Simulation summary

hydrogenated a-SiCN containing 39 atom % H (Si₃₆N₂₂C₂₈H₅₄ supercell), reaction Si-N + HF → Si-F + H-N of one molecule with one Si-N bond, at one 1.79 Å bond picked for a low product, with the attacked Si bonded to 4 N, and the leaving N to 3 Si at angles of 112° and 127° to the bond, in the product by r2SCAN+rVV10 (remark: the glass is a bond-switching model; the molecule splits at another bond first) => distance between the attacked Si and the leaving N 3.16 Å, d(Si–F) between the attacked atom and the F from the molecule 1.62 Å, d(F_molecule–H_transferred) 4.42 Å, distance of the transferred hydrogen atom from the leaving nitrogen atom 1.01 Å